Within r²SCAN+rVV10, antipolar ZrO2 (Pbca, No. 61) with 6.25% N occupancy of the anion positions and 3.12% of the O positions unoccupied to compensate (Zr32O58N4 supercell, zero stress) is found to have a CN_eff(Zr) of 6.6, a mean bond distance of Zr to its bonded neighbours of 2.149 angstrom, a CN_eff(O) of 3.4, a mean bond distance of O to its bonded neighbours of 2.147 angstrom, a CN_eff(N) of 3.8 and a mean bond distance of N to its bonded neighbours of 2.159 angstrom.
a pair of neutral Lu and Tl atoms in vacuum (lowest-energy electronic solution found, vs. two non-interacting atoms) was studied in scalar-relativistic MP2 (remark: not checked against measurements), where its pair interaction energy at an interatomic distance of 0.9 Å equals 514.9 eV, its pair interaction energy at an interatomic distance of 1 Å equals 317.3 eV and its pair interaction energy at an interatomic distance of 1.1 Å equals 201.7 eV.
Within scalar-relativistic r²SCAN, a pair of neutral Li and Nb atoms in vacuum (most stable electronic state found) is found to have an energy of the highest occupied orbital at an internuclear distance of 0.8 Å of -4.93 eV, an energy of the highest occupied orbital at an internuclear distance of 0.9 Å of -4.85 eV, an energy of the highest occupied orbital at an internuclear distance of 1 Å of -4.74 eV, an energy of the highest occupied orbital at an internuclear distance of 1.1 Å of -4.65 eV, an energy of the highest occupied orbital at an internuclear distance of 1.2 Å of -4.56 eV and an energy of the highest occupied orbital at an internuclear distance of 1.3 Å of -3.55 eV.
Within transition-state theory on optB88-vdW//r²SCAN+rVV10, the reaction [C4H7O2]* + HfCl4 → Cl* + [C4H7O2]HfCl3 at a full inhibitor layer of butanoic acid (bound by nPrCOOH + OH* → C4H7O2* + H2O; 3.4 per nm²), less one molecule per cell, on amorphous SiO2 surface with an OH density of 4.1 nm⁻² (1.45 nm² supercell, gas pressure 10 Pa) (remark: not checked against measurements; a higher saddle may lie on the way; an unconfirmed saddle; one patch of a glass that a learned potential made; the slab has a lower form; with estimated vibrations) is found to have a common logarithm of the forward reaction rate coefficient (per second, from the adsorbed state) at 250 °C of -4.8.
The reaction Hf(OtBu)4 → Hf(OtBu)3* + OtBu* (Hf(OtBu)4 = tetrakis(tert-butoxo)hafnium) at a full inhibitor layer of 3-hexyne (bound by hexyne → C6H9* + ½ H2; 2.7 per nm²), less one molecule per cell, on bare Cu(111) (1.48 nm² cell, gas at 10 Pa) was studied in transition-state theory on optB88-vdW//r²SCAN+rVV10 (remark: not checked against measurements; the inhibitors move aside, over an unknown barrier; with estimated vibrations), where its common logarithm of the forward reaction rate coefficient (per second, from the adsorbed state) at 250 °C equals -7.7.
diamond-structure Si (Fd-3m) in which C replaces 0.463% of the atoms (N_C = 2.3×10²⁰ cm⁻³) (periodic dopant array, charge state q = 0, cell fixed to the undoped r2SCAN lattice, local symmetry -43m) was studied in DFT-r2SCAN (remark: not checked against measurements), where its average distance from C to its nearest neighbors equals 2.017 angstrom, its off-centre displacement of carbon equals 0.00 angstrom and its average first-shell distance around the replaced atom in the undoped lattice equals 2.357 angstrom.
Within DFT-r2SCAN, interstitial H in wurtzite AlN (space group P63mc) (charge +1, C3v symmetry, local vibrational mode: the only one, mainly a stretch of N-H) is found to have an anharmonic fundamental wavenumber without mode coupling of 3449 cm^-1, a ν_anh(0→2) of 6792 cm^-1, an anharmonically corrected fundamental band position after H-to-D exchange of 2530 cm^-1, a ν(H)/ν(D) (anharmonic) of 1.363 and a (ν_anh − ν_harm)/ν_harm of -3.2 %.
An ordered monolayer of the silanetriol C12H12O3Si (O-H* + R-Si(OH)3 → O-Si(OH)2R* + H2O, R = biphenyl-4-yl) on hydroxylated α-Al2O3(0001) slab with 15.3 bridging OH per nm² of surface (surface density 5.11 molecules per nm², 2 in each cell) was studied in rev-vdW-DF2 (remark: this kind of calculation missed its lab check; such tilts were far too large; the silanes aren't cross-linked), where its average cant angle of the tails, measured from the surface normal equals 12.5 °.
a single Cu-for-Co substitution 0.7 Å under the terminating Si plane of CoSi2(111) was studied in RPBE on rescaled rev-vdW-DF2 geometries (remark: the same calculation in rev-vdW-DF2 missed its lab check on pure metals; the thin clean slab is slightly more stable with its upper planes slid), where its Cu_Co defect formation energy (μ_Cu from solid Cu, μ_Co from ferromagnetic bulk Co) equals 0.92 eV and its solute segregation energy (zero at the corresponding site 3.8 Å deep, negative where this site is more stable) equals -0.46 eV.
a pair of neutral Be and Mo atoms in vacuum (energies in the center-of-mass system, collision at zero impact parameter, lowest state found) was studied in scalar-relativistic Hartree-Fock (remark: not checked against measurements), where its classical turning point at 1 eV equals 2.041 angstrom, its classical turning point at 3 eV equals 1.773 angstrom, its classical turning point at 10 eV equals 1.359 angstrom, its classical turning point at 30 eV equals 1.038 angstrom, its classical turning point at 100 eV equals 0.771 angstrom and its classical turning point at 300 eV equals 0.547 angstrom.
Within HSE06 ΔSCF on r²SCAN geometries, a Ga–As defect pair (Ga(Si)–As(Si)) in diamond cubic elemental silicon (charge 0, atom: Ga with 3 Si at 2.38 Å and 1 As at 2.49 Å, part of the defect) (remark: such values missed their lab check, which had only other elements; one k-point can split like atoms by about 0.3 eV) is found to have a Ga 2p core-level binding energy shift relative to substitutional Ga on the Si site in charge state -1 of 0.72 eV.
oxygen vacancy in amorphous In–Ga–Zn–O (In:Ga:Zn = 2:1:2) (average over sites) was studied in HISS (remark: a learned potential made the glass; not checked against measurements; leaves out sites that trap nothing, so probably too deep for the whole film; some of its traps are shallow in r2SCAN, and may ionise in a larger cell), where its transition level ε(+2/0) measured down from the CBM equals -0.02 eV, its E_CBM − ε(+2/0), with any energy-lowering hop made in each charge state equals -0.16 eV and its +2/0 charge transition level below the conduction-band edge, without any site change between charge states equals 0.31 eV.
Within r²SCAN-D4//ωB97X-D3(BJ), the gas-phase electron-impact dissociative ionization e + SF3Br → SF2Br⁺ + F + 2e (remark: not checked against measurements) is found to have a 0 K thermochemical limit for the reaction of 11.85 eV.
Ge incorporated on the C sublattice (Ge(C)) in 4H-carborundum (4H phase, 1×10²⁰ defects/cm³ on C h sites, +2 charge state, spin moment 2 μB each, excluding scattering by free carriers, isotropic average) was studied in PBEsol (partly with r²SCAN force constants) + T-matrix and Boltzmann transport (remark: the same calculation in r2SCAN missed its lab check on dopants that give free carriers; the defect's scattering is probably a little low; leaves out scattering by the defect's spin or reorientation; rough, as its electronic state depends on the k-points; the force constants are rough; sensitive to a small gap between the defect's levels), where its lattice thermal conductivity (LTC) at T = 200 K equals 119 W/(m K), its lattice thermal conductivity (LTC) at T = 400 K equals 74.2 W/(m K) and its lattice thermal conductivity (LTC) at T = 600 K equals 57.2 W/(m K).
Within r²SCAN+rVV10, one Pd adatom on unsupported graphene with a divacancy whose 4 edge carbons are replaced in alternation by N and O (remark: not checked against measurements; may not be converged; a trap on the path costs more to leave; leaving the opening costs more) is found to have a penetration barrier through the sheet from the landing site of 0.13 eV.
Within r²SCAN on r²SCAN+rVV10 geometries, (Y_Hf, V_O) defect pair at the 180° domain wall parallel to (010) in the polar orthorhombic Pca2₁ phase of Hf0.5Zr0.5O2 (wall retaining the tetragonal pattern and polar-layer alignment, layer-by-layer cation order along [001], q = +1, defect at reduced coordinates (0, 0, 0) and (0.25, -0.25, 0.25) of the nonpolar parent structure, 3-fold oxygen site, 53 Å² of wall per defect) (remark: not checked against measurements; the wall slides freely from some places; the wall is held partway through a step, so it depends on the defects' spacing; uncorrected for its images' field, which can attract the wall) is found to have a defect–wall interaction energy, with attraction counted as positive of 0.419 eV.
Within r²SCAN-D4//PBE0-D3(BJ), the gas-phase reaction Sn(hmds)2 + HF → SnF(hmds) + SiMe3(NHSiMe3) (hmds: bis(trimethylsilyl)amido) (remark: not checked against measurements; the reactants first form a complex; the barrier from the reactants' complex may be much higher) is found to have a one-step enthalpic barrier at 298 K, measured from the isolated reactants of -43.1 kJ mol⁻¹.
Within PBE0-D3(BJ)//ωB97X-D3(BJ), dissociative attachment of a free electron to an isolated AsF molecule to form As⁻ and F (remark: not checked against measurements) is found to have a 0 K thermochemical limit for the reaction of 3.37 eV.
Within r²SCAN+rVV10 on rescaled rev-vdW-DF2 geometries, Sn-doped Pt(111) (one substitutional dopant, site 2.3 Å below the surface) (remark: the same calculation in rev-vdW-DF2 missed its lab check on pure metals) is found to have a substitution energy E_sub (Sn from solid α-Sn, Pt to solid Pt) of -1.78 eV and a solute segregation energy (zero at the corresponding site 4.6 Å deep, negative where this site is more stable) of -0.28 eV.
an As dangling bond (backed by two Ga and one As) near the interface of Al2O3 on As-terminated GaAs(001) (1.2 Å into the GaAs from interface 1, the upper As-terminated (001) face of GaAs against Al2O3, total charge +1, reaction: As-H + H in a bond of the channel → bare As + H2) was studied in DFT-HSE06 (remark: one path at one site in one model; a route with other bond changes is lower; the bonds that change differ from those named; an end point may not be fully relaxed; not checked against measurements), where its forward energy barrier equals 2.15 eV and its backward barrier equals 0.66 eV.
Within rev-vdW-DF2//r²SCAN+rVV10, the reaction SiCl3* + H* → SiCl2* + HCl(g) (elimination from an adsorbed fragment; the group's Cl leaves with the other site's H, and its Si atom bonds to that site) at neighbouring atoms of two dimers in one row (Ge-SiCl3 and Ge-H) on otherwise H-covered Si(001) with a (2×1) reconstruction (surface cell area 2.36 nm²) (remark: not checked against measurements) is found to have a forward reaction barrier, Ea,fwd of 2.54 eV and a reverse activation energy from the adsorbed products of 1.04 eV.
Within r²SCAN+rVV10 with HSE06 band edges, P incorporated on the Al sublattice (P(Al)) in ordered In0.75Al0.25As (space group P-43m) (ordered alloy, chemical potentials referenced to the elemental phases) (remark: not checked against measurements) is found to have a defect formation energy with EF halfway between the VBM and CBM of 2.69 eV and a stable charge state q at midgap EF of 2 e.
Within DD-r²SCAN, a vacancy–Sc defect pair (V(N)–Sc(Ga)) in hexagonal gallium(III) nitride (total magnetization (μB): 0 for q = +1, 1 for q = 0) (remark: such values missed their lab check) is found to have an emission FWHM at 0 K for hole capture in charge state 0 of 0.39 eV.
Within r²SCAN ΔSCF, a H–N defect pair (H(i)–N(O)) in rocksalt magnesia (charge 0, atom: Mg with 1 H at 1.86 Å, 5 O at 2.02 to 2.16 Å and 1 N at 2.21 Å, 1.9 Å from the defect) (remark: such values missed their lab check, which had only other elements; the frozen core may make Mg's shifts 10 to 20% too large) is found to have a binding-energy shift of the Mg 2p photoemission peak from its position in the defect-free material of -0.01 eV, a Mg 2p BE shift due to initial-state effects, relative to the perfect lattice of 0.07 eV and a final-state contribution to the Mg 2p core-level shift relative to the perfect crystal of -0.08 eV.